First-principles data

formula  case  theory  remark  quadrupole coupling C_Q of ¹⁷O [MHz]  field-gradient asymmetry η
reduced-density amorphous InGaZnO4 (ρ = 5.53 g cm⁻³)  O atom (bonded to 2 In and 1 Zn; 3.63 Å from the defect) at an O vacancy (charge +2; the missing O was bonded to 2 Ga and 3 Zn; nearest metals Zn at 2.1 Å, Ga at 2.2 Å, Zn at 2.4 Å, Zn at 2.4 Å and Ga at 2.8 Å)  r2SCAN meta-GGA  such values missed their lab check; a learned potential made the glass; includes a lasting rearrangement of the glass  4.89  0.42